crystal & symmetry & system & theory & remark & formation energy E$_{f}$ [eV] \\
\hline
Zr$_{2}$As$_{3}$Se & P4mm, tetragonal & neutral arsenic antisite on the selenium site, 24 atoms per supercell, pure elements as reference & DFT (PBE) & - & 0.6 \\
tetragonal TiPbO$_{3}$ & - & neutral interstitial titanium, 30 atoms per supercell, pure elements as reference & DFT-LDA & doubtful: it includes the strain energy of another functional's geometry & 0.8 \\
YLa & R3m, rhombohedral & neutral vacancy on the lanthanum sublattice (site 2 of 3), yttrium-rich, 24 atoms/cell & DFT (PBE) & - & 1.9 \\
Pt$_{3}$PdTi$_{4}$Ge$_{4}$ & P$\bar{4}$3m, cubic & neutral palladium antisite on the germanium site, 24 atoms per supercell, pure elements as reference & r2SCAN meta-GGA & - & 2.5 \\
ordered Ti$_{0.25}$Zr$_{0.75}$S$_{0.25}$Se$_{1.75}$ & P3m1, trigonal & neutral vacancy on the zirconium sublattice (site 2 of 3), 36 atoms per supercell, pure elements as reference & DFT-LDA & doubtful: it includes the strain energy of another functional's geometry & 7.5 \\
In5GaP6 & P-4m2 & neutral P vacancy (site 1 of 3), 24-atom cell, from the pure elements & MACE-MPA-0+D3(BJ) (machine-learned potential) & - & 2.3 \\
Si$_{4}$GeC$_{3}$ & P$\bar{4}$3m, cubic & neutral interstitial germanium, 32 atoms per supercell, pure elements as reference & DFT (PBE) & doubtful: it includes the strain energy of another functional's geometry & 3.6 \\
BaO2 & Pnma & neutral O vacancy (site 2 of 2), 24-atom cell, O-rich & MACE-MPA-0 (machine-learned potential) & - & 1.0 \\
ordered Sn$_{0.2}$Si$_{0.3}$Ge$_{0.5}$ & I$\bar{4}$m2, tetragonal & neutral vacancy on the germanium sublattice (site 1 of 3), 30 atoms per supercell, pure elements as reference & MACE-MPA-0 (machine-learned potential) & - & 2.6 \\
ordered WSe$_{0.25}$S$_{1.75}$ & - & neutral vacancy on the sulfur sublattice (site 3 of 3) in a sheet, 36 atoms per supercell, pure elements as reference & DFT (PBE) & doubtful: it includes the strain energy of another functional's geometry & 2.9 \\
WTi$_{3}$C$_{2}$ & Ima2, orthorhombic & neutral titanium antisite on the tungsten site, 24 atoms per supercell, pure elements as reference & r2SCAN meta-GGA & - & -1.0 \\
monoclinic KO3Cl & P21/m & neutral O vacancy (2-fold site), 40-atom cell, from the pure elements & PBE+rVV10L & doubtful: it includes the strain energy of another functional's geometry & 1.1 \\
BiRuO3 & R3c & neutral Ru vacancy, 30-atom cell, from the pure elements & DFT (PBE) & doubtful: it includes the strain energy of another functional's geometry & -0.4 \\
ordered Sn$_{0.25}$Ge$_{0.25}$Si$_{0.5}$O$_{2}$ & Cmm2, orthorhombic & neutral vacancy on the oxygen sublattice (next to 1 Ge and 2 Si), 24 atoms per supercell, pure elements as reference & DFT (PBE) & doubtful: it includes the strain energy of another functional's geometry & 4.2 \\
ordered Ga$_{0.5}$Al$_{0.5}$P & Pmn2$_{1}$, orthorhombic & neutral vacancy on the aluminum sublattice, 32 atoms per supercell, pure elements as reference & DFT (PBEsol) & doubtful: it includes the strain energy of another functional's geometry & 5.1 \\
LuScSi2O7 & C2 & neutral Si vacancy, 33-atom cell, from the pure elements & DFT (PBE) & - & 15.0 \\
ordered GaAs$_{0.5}$Sb$_{0.5}$ & P3m1, trigonal & neutral antimony antisite on the gallium site (next to 1 As and 3 Sb), 36 atoms per supercell, pure elements as reference & DFT (PBE) & doubtful: it includes the strain energy of another functional's geometry & 2.0 \\
PtBaP & P2$_{1}$3, cubic & neutral vacancy on the phosphorus sublattice, 24 atoms per supercell, pure elements as reference & PW91 & doubtful: it includes the strain energy of another functional's geometry & 2.9 \\
ordered Cd$_{0.5}$Zn$_{0.5}$Te & P$\bar{4}$m2, tetragonal & neutral vacancy on the zinc sublattice, 32 atoms per supercell, pure elements as reference & DFT (PBEsol) & doubtful & 2.0 \\
SnSiS2Se2 & C2 & neutral Si-on-Sn antisite, under +3% of biaxial strain in the (001) plane ({110} on the underlying tetragonal axes), 30-atom cell, from the pure elements & MS2 & doubtful: it includes the strain energy of another functional's geometry & -0.3 \\
ZrAs & Fm$\bar{3}$m, cubic & neutral interstitial zirconium, zirconium-rich, 32 atoms/cell & DFT-LDA & - & 5.8 \\
Sn3GeSi2N8 & Pm & neutral Sn-on-Si antisite (site 1 of 2), 28-atom cell, from the pure elements & r2SCAN meta-GGA & doubtful: it includes the strain energy of another functional's geometry & 3.2 \\
ZnCdAl4O8 & F-43m & neutral O vacancy (next to 3 Al and 1 Cd), 28-atom cell, from the pure elements & DFT (PBE) & - & 4.2 \\
In$_{4}$N$_{2}$PAs & I$\bar{4}$2m, tetragonal & neutral arsenic antisite on the phosphorus site, 32 atoms per supercell, pure elements as reference & r2SCAN meta-GGA & - & 0.2 \\